Computed values

Compound; Space group; Theory; Result
monoclinic Nb8W2Mo; C2/m; DFT-r2SCAN; "interband ε2 (0.5 eV) 107; interband ε2 (0.75 eV) 56; interband ε2 (1 eV) 30; interband ε2 (1.25 eV) 23; interband ε2 (1.5 eV) 22; interband ε2 (2 eV) 24"
orthorhombic NbMo; Imma; DFT-r2SCAN; "interband ε2 (3 eV) 22; interband ε2 (5 eV) 21"
W6MoCr; P4/mmm; DFT-r2SCAN; "interband ε2 (3 eV) 23; interband ε2 (5 eV) 23"
monoclinic Sr2AgAu6Ge; C2/m; DFT-r2SCAN; "interband ε2 (0.5 eV) 68; interband ε2 (0.75 eV) 47; interband ε2 (1 eV) 38; interband ε2 (1.25 eV) 27; interband ε2 (1.5 eV) 23; interband ε2 (2 eV) 15"
ScRuP; Pnma; DFT-r2SCAN; "interband ε2 (0.5 eV) 17; interband ε2 (0.75 eV) 23; interband ε2 (1 eV) 32; interband ε2 (1.25 eV) 23; interband ε2 (1.5 eV) 25; interband ε2 (2 eV) 20"
Ta7Nb5; Immm; DFT-r2SCAN; "interband ε2 (3 eV) 18; interband ε2 (5 eV) 21"
hexagonal Mg3Ir; P63/mmc; DFT-r2SCAN; "interband ε2 (0.5 eV) 50; interband ε2 (0.75 eV) 45; interband ε2 (1 eV) 30; interband ε2 (1.25 eV) 29; interband ε2 (1.5 eV) 20; interband ε2 (2 eV) 17"
cubic TiMnFeSb; F-43m; DFT-r2SCAN; "interband ε2 (0.5 eV) 46; interband ε2 (0.75 eV) 21; interband ε2 (1 eV) 18; interband ε2 (1.25 eV) 20; interband ε2 (1.5 eV) 23; interband ε2 (2 eV) 31"
SrRu4Ge6; I-42m; DFT-r2SCAN; "interband ε2 (0.5 eV) 63; interband ε2 (0.75 eV) 25; interband ε2 (1 eV) 13; interband ε2 (1.25 eV) 15; interband ε2 (1.5 eV) 16; interband ε2 (2 eV) 13"
cubic Zr6RhBi; Pm-3; DFT-r2SCAN; "interband ε2 (0.5 eV) 85; interband ε2 (0.75 eV) 57; interband ε2 (1 eV) 50; interband ε2 (1.25 eV) 50; interband ε2 (1.5 eV) 54; interband ε2 (2 eV) 25"
hexagonal MgAl3; P63/mmc; DFT-r2SCAN; "interband ε2 (3 eV) 5.6; interband ε2 (5 eV) 1.3"
orthorhombic La2ZnGe3; Fmmm; DFT-r2SCAN; "interband ε2 (3 eV) 14; interband ε2 (5 eV) 7.8"
tetragonal Pd4Pt15Ag; P4/mmm; DFT-r2SCAN; "interband ε2 (0.5 eV) 137; interband ε2 (0.75 eV) 74; interband ε2 (1 eV) 51; interband ε2 (1.25 eV) 38; interband ε2 (1.5 eV) 30; interband ε2 (2 eV) 20"
cubic V4WMo; F-43m; DFT-r2SCAN; "interband ε2 (0.5 eV) 27; interband ε2 (0.75 eV) 46; interband ε2 (1 eV) 42; interband ε2 (1.25 eV) 38; interband ε2 (1.5 eV) 40; interband ε2 (2 eV) 44"
HfTiC; P3m1; DFT-r2SCAN; "interband ε2 (0.5 eV) 31; interband ε2 (0.75 eV) 34; interband ε2 (1 eV) 33; interband ε2 (1.25 eV) 11; interband ε2 (1.5 eV) 16; interband ε2 (2 eV) 9.9"
Ba3Zn3Ge2; Cmcm; DFT-r2SCAN; "interband ε2 (0.5 eV) 21; interband ε2 (0.75 eV) 20; interband ε2 (1 eV) 18; interband ε2 (1.25 eV) 17; interband ε2 (1.5 eV) 19; interband ε2 (2 eV) 15"
monoclinic SrRhPb; C2/m; DFT-r2SCAN; "interband ε2 (3 eV) 8.4; interband ε2 (5 eV) 5.7"
orthorhombic CoNiPd2As2; Ibam; DFT-r2SCAN; "interband ε2 (0.5 eV) 52; interband ε2 (0.75 eV) 29; interband ε2 (1 eV) 24; interband ε2 (1.25 eV) 30; interband ε2 (1.5 eV) 21; interband ε2 (2 eV) 16"
rhombohedral ScZrSeS; R3m; DFT-r2SCAN; "interband ε2 (3 eV) 4.7; interband ε2 (5 eV) 6.5"
tetragonal MgCoRh2C; P4/mmm; DFT-r2SCAN; "interband ε2 (0.5 eV) 49; interband ε2 (0.75 eV) 35; interband ε2 (1 eV) 30; interband ε2 (1.25 eV) 30; interband ε2 (1.5 eV) 34; interband ε2 (2 eV) 25"
tetragonal SrRu2GeP; I4mm; DFT-r2SCAN; "interband ε2 (3 eV) 10; interband ε2 (5 eV) 7.3"
orthorhombic ScZr4As5; Immm; DFT-r2SCAN; "interband ε2 (0.5 eV) 50; interband ε2 (0.75 eV) 17; interband ε2 (1 eV) 11; interband ε2 (1.25 eV) 8.5; interband ε2 (1.5 eV) 8.2; interband ε2 (2 eV) 9.1"
tetragonal Ba3Sn4Bi; I4/mcm; DFT-r2SCAN; "interband ε2 (3 eV) 13; interband ε2 (5 eV) 6.8"
tetragonal Zr4TcZn3; P4/mmm; DFT-r2SCAN; "interband ε2 (0.5 eV) 44; interband ε2 (0.75 eV) 32; interband ε2 (1 eV) 31; interband ε2 (1.25 eV) 26; interband ε2 (1.5 eV) 22; interband ε2 (2 eV) 26"